At the PET-OMat-S (machine-learned potential) level, Hf8Zn in I4/mmm shows an elastic constant C44 of 62.38 GPa, a Poisson's ratio (Hill average) of 0.310, a longitudinal speed of sound in a polycrystal of 3.408 km/s, a transverse speed of sound in a polycrystal of 1.788 km/s and an elastic Debye temperature of 213.9 K.
At the MACE-MPA-0 (machine-learned potential) level, tetragonal Cu4Au3Rh in I4/mmm shows an elastic constant C44 of 71.83 GPa, a Poisson's ratio (Hill average) of 0.357, a longitudinal speed of sound in a polycrystal of 3.858 km/s, a transverse speed of sound in a polycrystal of 1.820 km/s and an elastic Debye temperature of 249.3 K.
At the PET-OMat-S (machine-learned potential) level, tetragonal Co5Ti3 in P4/mmm shows an elastic constant C44 of 70.77 GPa, a Poisson's ratio (Hill average) of 0.316, a longitudinal speed of sound in a polycrystal of 5.830 km/s, a transverse speed of sound in a polycrystal of 3.027 km/s and an elastic Debye temperature of 432.9 K.
At the SevenNet-0 (machine-learned potential) level, HgIrF6 in R-3 shows an elastic constant C44 of 12.92 GPa, a Poisson's ratio (Hill average) of 0.251, a longitudinal speed of sound in a polycrystal of 1.775 km/s, a transverse speed of sound in a polycrystal of 1.024 km/s and an elastic Debye temperature of 136.5 K.
According to PET-MAD-S 1.6 (machine-learned potential), rhombohedral Al5N3PAs in R3m has an elastic constant C44 of 41.48 GPa, a Poisson's ratio (Hill average) of 0.320, a Vickers hardness (empirical estimate) of 8.036 GPa, a longitudinal speed of sound in a polycrystal of 7.762 km/s, a transverse speed of sound in a polycrystal of 3.996 km/s and an elastic Debye temperature of 551.6 K.
At the MACE-MPA-0 (machine-learned potential) level, RhNi3Pd2 in P4/mmm shows an elastic constant C44 of 117.5 GPa, a Poisson's ratio (Hill average) of 0.313, a longitudinal speed of sound in a polycrystal of 5.312 km/s, a transverse speed of sound in a polycrystal of 2.773 km/s and an elastic Debye temperature of 392.1 K.
At the MACE-MPA-0 (machine-learned potential) level, tetragonal Pd2MnSc in P4/mmm shows an elastic constant C44 of 69.84 GPa, a Poisson's ratio (Hill average) of 0.354, a longitudinal speed of sound in a polycrystal of 4.676 km/s, a transverse speed of sound in a polycrystal of 2.225 km/s and an elastic Debye temperature of 294.4 K.
At the MACE-MPA-0 (machine-learned potential) level, tetragonal Pt6TiNb in P4/mmm shows an elastic constant C44 of 109.1 GPa, a Poisson's ratio (Hill average) of 0.326, a longitudinal speed of sound in a polycrystal of 4.658 km/s, a transverse speed of sound in a polycrystal of 2.365 km/s and an elastic Debye temperature of 315.5 K.
According to GGA-PBEsol, Cs4Rb2SbP in P-6m2 (on the lattice of Cs4K2SbP) has an elastic constant C44 of 5.03 GPa, a Poisson's ratio (Hill average) of 0.319, a longitudinal speed of sound in a polycrystal of 2.295 km/s, a transverse speed of sound in a polycrystal of 1.183 km/s and an elastic Debye temperature of 111.4 K.
At the PET-OMAD-S (machine-learned potential) level, Hf3ScBi2As2 in P3m1 shows an elastic constant C44 of 88.27 GPa, a Poisson's ratio (Hill average) of 0.279, a longitudinal speed of sound in a polycrystal of 3.922 km/s, a transverse speed of sound in a polycrystal of 2.170 km/s and an elastic Debye temperature of 256.7 K.
At the PET-OMat-S (machine-learned potential) level, CdMg5S6 in P3m1 shows an elastic constant C44 of 16.79 GPa, a Poisson's ratio (Hill average) of 0.343, a longitudinal speed of sound in a polycrystal of 5.665 km/s, a transverse speed of sound in a polycrystal of 2.767 km/s and an elastic Debye temperature of 322.6 K.
According to MACE-MPA-0 (machine-learned potential), HfCo2Ni2Al3 in P-4m2 has an elastic constant C44 of 95.45 GPa, a Poisson's ratio (Hill average) of 0.333, a longitudinal speed of sound in a polycrystal of 5.694 km/s, a transverse speed of sound in a polycrystal of 2.852 km/s and an elastic Debye temperature of 406.4 K.
According to PET-OMat-S (machine-learned potential), tetragonal Sn7Ir2Ca in I4/mmm has an elastic constant C44 of 20.32 GPa, a Poisson's ratio (Hill average) of 0.360, a longitudinal speed of sound in a polycrystal of 3.592 km/s, a transverse speed of sound in a polycrystal of 1.678 km/s and an elastic Debye temperature of 195.0 K.
According to SevenNet-0 (machine-learned potential), Sc4ZrTaCo6 in I4/mmm has an elastic constant C44 of 24.36 GPa, a Poisson's ratio (Hill average) of 0.406, a longitudinal speed of sound in a polycrystal of 4.729 km/s, a transverse speed of sound in a polycrystal of 1.883 km/s and an elastic Debye temperature of 256.0 K.
At the MACE-MPA-0 (machine-learned potential) level, Pt6InAl in P4/mmm shows an elastic constant C44 of 87.40 GPa, a Poisson's ratio (Hill average) of 0.356, a longitudinal speed of sound in a polycrystal of 4.121 km/s, a transverse speed of sound in a polycrystal of 1.947 km/s and an elastic Debye temperature of 259.5 K.
At the SevenNet-l3i5 (machine-learned potential) level, rhombohedral Sn2Pd4MgSr in R-3m shows an elastic constant C44 of 18.44 GPa, a Poisson's ratio (Hill average) of 0.377, a longitudinal speed of sound in a polycrystal of 3.564 km/s, a transverse speed of sound in a polycrystal of 1.583 km/s and an elastic Debye temperature of 194.1 K.
At the SevenNet-0 (machine-learned potential) level, tetragonal VHfSi in P4/nmm shows an elastic constant C44 of 62.01 GPa and a Poisson's ratio (Hill average) of 0.396.
According to MACE-MPA-0 (machine-learned potential), MgHgMn2Te4 in R3m (remark: not the ground state) has an elastic constant C44 of 10.71 GPa, a Poisson's ratio (Hill average) of 0.348, a longitudinal speed of sound in a polycrystal of 3.360 km/s, a transverse speed of sound in a polycrystal of 1.621 km/s and an elastic Debye temperature of 166.8 K.
According to PET-MAD-S 1.6+D3(BJ) (machine-learned potential), hexagonal La2S2HF in P-6m2 (keeping the La2Se2HF lattice) has an elastic constant C44 of 28.48 GPa, a Poisson's ratio (Hill average) of 0.271, a longitudinal speed of sound in a polycrystal of 4.660 km/s, a transverse speed of sound in a polycrystal of 2.612 km/s and an elastic Debye temperature of 317.5 K.
At the MACE-MPA-0 (machine-learned potential) level, HfCr6P4 in P-6m2 shows an elastic constant C44 of 111.8 GPa, a Poisson's ratio (Hill average) of 0.307, a longitudinal speed of sound in a polycrystal of 6.074 km/s, a transverse speed of sound in a polycrystal of 3.206 km/s and an elastic Debye temperature of 460.9 K.
According to SevenNet-l3i5 (machine-learned potential), tetragonal NiFe2Nb3 in I4/mmm has an elastic constant C44 of 22.91 GPa, a Poisson's ratio (Hill average) of 0.433, a longitudinal speed of sound in a polycrystal of 4.937 km/s, a transverse speed of sound in a polycrystal of 1.694 km/s and an elastic Debye temperature of 234.8 K.
At the PET-OMat-S (machine-learned potential) level, Ca2CdZnSe4 in I-42m shows an elastic constant C44 of 6.39 GPa, a Poisson's ratio (Hill average) of 0.403, a longitudinal speed of sound in a polycrystal of 3.613 km/s, a transverse speed of sound in a polycrystal of 1.455 km/s and an elastic Debye temperature of 156.1 K.
According to SevenNet-l3i5 (machine-learned potential), tetragonal Ni2Co2Fe3Mn3 in P4mm has an elastic constant C44 of 125.2 GPa, a Poisson's ratio (Hill average) of 0.310, a longitudinal speed of sound in a polycrystal of 6.136 km/s, a transverse speed of sound in a polycrystal of 3.222 km/s and an elastic Debye temperature of 483.1 K.
According to EAM (force field), tetragonal Pd2FeZr in I4/mmm has an elastic constant C44 of 61.03 GPa, a Poisson's ratio (Hill average) of 0.405, a longitudinal speed of sound in a polycrystal of 4.938 km/s, a transverse speed of sound in a polycrystal of 1.969 km/s and an elastic Debye temperature of 264.4 K.
At the PET-OMat-S (machine-learned potential) level, tetragonal Pt2BaP in I41/amd shows an elastic constant C44 of 1.54 GPa, a Poisson's ratio (Hill average) of 0.430, a longitudinal speed of sound in a polycrystal of 3.353 km/s, a transverse speed of sound in a polycrystal of 1.173 km/s and an elastic Debye temperature of 132.4 K.
According to GGA-PBEsol, trigonal AlGa4BAs6 in P3m1 has an elastic constant C44 of 40.68 GPa, a Poisson's ratio (Hill average) of 0.252, a Vickers hardness (empirical estimate) of 6.759 GPa, a longitudinal speed of sound in a polycrystal of 5.198 km/s, a transverse speed of sound in a polycrystal of 2.994 km/s and an elastic Debye temperature of 357.4 K.
At the MACE-MPA-0 (machine-learned potential) level, tetragonal Hf3Ba4O10 in I4/mmm shows an elastic constant C44 of 62.70 GPa, a Poisson's ratio (Hill average) of 0.266, a longitudinal speed of sound in a polycrystal of 5.527 km/s, a transverse speed of sound in a polycrystal of 3.122 km/s and an elastic Debye temperature of 411.9 K.
At the SevenNet-0 (machine-learned potential) level, tetragonal Cu2Ag2Pt3 in I4mm shows an elastic constant C44 of 72.55 GPa, a Poisson's ratio (Hill average) of 0.365, a longitudinal speed of sound in a polycrystal of 3.839 km/s, a transverse speed of sound in a polycrystal of 1.768 km/s and an elastic Debye temperature of 241.2 K.
According to SevenNet-l3i5+D3(BJ) (machine-learned potential), rhombohedral Bi2Sr3Se4Te2 in R-3m (keeping the Sr3Bi2S4Te2 lattice) has an elastic constant C44 of 38.37 GPa and a Poisson's ratio (Hill average) of 0.339.
At the EAM (force field) level, rhombohedral Cu2Ni2Co3 in R3m shows an elastic constant C44 of 55.56 GPa, a Poisson's ratio (Hill average) of 0.312, a longitudinal speed of sound in a polycrystal of 5.235 km/s, a transverse speed of sound in a polycrystal of 2.735 km/s and an elastic Debye temperature of 406.4 K.
At the SevenNet-0+D3(BJ) (machine-learned potential) level, tetragonal Bi2Ba5OTe in P4/mmm shows an elastic constant C44 of 15.19 GPa, a Poisson's ratio (Hill average) of 0.293, a longitudinal speed of sound in a polycrystal of 3.037 km/s, a transverse speed of sound in a polycrystal of 1.643 km/s and an elastic Debye temperature of 161.3 K.
According to HSEsol, Sc3Al in Pm-3m (on the lattice of Sc3Sn) has an elastic constant C44 of 51.14 GPa, a Poisson's ratio (Hill average) of 0.212, a longitudinal speed of sound in a polycrystal of 6.177 km/s, a transverse speed of sound in a polycrystal of 3.733 km/s and an elastic Debye temperature of 435.7 K.